Computed values

[PBEsol] tetragonal Zn2TiSe4 in I-42m, #121 (remark: without LO-TO splitting): maximum zone-center phonon frequency (no LO-TO splitting) = 331 1/cm
[SevenNet-0 (machine-learned potential)] tetragonal ordered Cd0.8Hg0.2O in I4/m, #87 (remark: without LO-TO splitting): maximum zone-center phonon frequency (no LO-TO splitting) = 342 1/cm